Calculated properties

[scalar-relativistic ωB97M-V] Nb + Mo system (two neutral atoms in free space), lowest electronic state found, relative to the separate atoms (remark: not checked against measurements): pair potential V(r) at r = 0.3 Å = 10342.7 eV, pair potential V(r) at r = 0.35 Å = 7009.6 eV, pair potential V(r) at r = 0.4 Å = 4992.3 eV, pair potential V(r) at r = 0.45 Å = 3503.0 eV, pair potential V(r) at r = 0.5 Å = 2513.4 eV, pair potential V(r) at r = 0.6 Å = 1405.9 eV
[scalar-relativistic PBE0] Ar + W system (two neutral atoms in free space), lowest electronic state found, relative to the separate atoms (remark: not checked against measurements): pair potential V(r) at r = 0.7 Å = 586.6 eV, pair potential V(r) at r = 0.8 Å = 357.8 eV, pair potential V(r) at r = 0.9 Å = 222.4 eV
[scalar-relativistic Hartree-Fock] an isolated pair of neutral Ar and Rh atoms, lowest electronic state found, relative to the separate atoms (remark: not checked against measurements): pair potential V(r) at r = 0.6 Å = 845.0 eV, pair potential V(r) at r = 0.7 Å = 512.5 eV, pair potential V(r) at r = 0.8 Å = 306.6 eV, pair potential V(r) at r = 0.9 Å = 185.5 eV, pair potential V(r) at r = 1 Å = 116.5 eV, pair potential V(r) at r = 1.1 Å = 76.02 eV
[scalar-relativistic PBE0] N + Cd system (two neutral atoms in free space), lowest electronic state found, relative to the separate atoms (remark: not checked against measurements): pair potential V(r) at r = 0.45 Å = 943.1 eV, pair potential V(r) at r = 0.5 Å = 699.4 eV, pair potential V(r) at r = 0.6 Å = 386.3 eV, pair potential V(r) at r = 0.7 Å = 220.1 eV, pair potential V(r) at r = 0.8 Å = 131.0 eV, pair potential V(r) at r = 0.9 Å = 80.90 eV
[scalar-relativistic ωB97M-V] Mg + Ba system (two neutral atoms in free space), lowest electronic state found, relative to the separate atoms (remark: not checked against measurements): pair potential V(r) at r = 3 Å = 0.939 eV, pair potential V(r) at r = 3.25 Å = 0.471 eV, pair potential V(r) at r = 3.5 Å = 0.202 eV
[scalar-relativistic PBE0] an isolated pair of neutral P and La atoms, lowest electronic state found, relative to the separate atoms (remark: not checked against measurements): pair potential V(r) at r = 2 Å = -2.321 eV, pair potential V(r) at r = 2.2 Å = -3.819 eV
[scalar-relativistic PBE0] Ni + Zn system (two neutral atoms in free space), lowest electronic state found, relative to the separate atoms (remark: not checked against measurements): pair potential V(r) at r = 0.25 Å = 8786.7 eV, pair potential V(r) at r = 0.3 Å = 5702.8 eV, pair potential V(r) at r = 0.35 Å = 3907.0 eV, pair potential V(r) at r = 0.4 Å = 2628.3 eV, pair potential V(r) at r = 0.45 Å = 1803.5 eV, pair potential V(r) at r = 0.5 Å = 1273.4 eV
[scalar-relativistic ωB97M-V] an isolated pair of neutral H and Hf atoms, lowest electronic state found, relative to the separate atoms (remark: not checked against measurements; lacks spin-orbit coupling, which matters here): pair potential V(r) at r = 1 Å = 8.698 eV, pair potential V(r) at r = 1.1 Å = 4.594 eV, pair potential V(r) at r = 1.2 Å = 1.848 eV, pair potential V(r) at r = 1.3 Å = 0.008 eV, pair potential V(r) at r = 1.4 Å = -1.204 eV
[scalar-relativistic r2SCAN] Ag + Ta system (two neutral atoms in free space), lowest electronic state found, relative to the separate atoms (remark: not checked against measurements; lacks spin-orbit coupling, which matters here): pair potential V(r) at r = 1.1 Å = 151.2 eV, pair potential V(r) at r = 1.2 Å = 95.62 eV, pair potential V(r) at r = 1.3 Å = 60.70 eV, pair potential V(r) at r = 1.4 Å = 38.61 eV, pair potential V(r) at r = 1.5 Å = 24.50 eV, pair potential V(r) at r = 1.6 Å = 15.40 eV
[scalar-relativistic Hartree-Fock] Br + Pd system (two neutral atoms in free space), lowest electronic state found, relative to the separate atoms (remark: not checked against measurements): pair potential V(r) at r = 2.2 Å = -1.770 eV
[scalar-relativistic CCSD(T)] N + Cu system (two neutral atoms in free space), lowest electronic state found, relative to the separate atoms (remark: not checked against measurements): pair potential V(r) at r = 0.4 Å = 816.1 eV, pair potential V(r) at r = 0.45 Å = 570.4 eV, pair potential V(r) at r = 0.5 Å = 401.6 eV, pair potential V(r) at r = 0.6 Å = 209.0 eV, pair potential V(r) at r = 0.7 Å = 116.4 eV, pair potential V(r) at r = 0.8 Å = 68.12 eV
[scalar-relativistic r2SCAN] Ga + Xe system (two neutral atoms in free space), lowest electronic state found, relative to the separate atoms (remark: not checked against measurements): pair potential V(r) at r = 1.3 Å = 57.36 eV, pair potential V(r) at r = 1.4 Å = 39.96 eV, pair potential V(r) at r = 1.5 Å = 28.04 eV, pair potential V(r) at r = 1.6 Å = 19.76 eV, pair potential V(r) at r = 1.8 Å = 9.908 eV, pair potential V(r) at r = 2 Å = 5.012 eV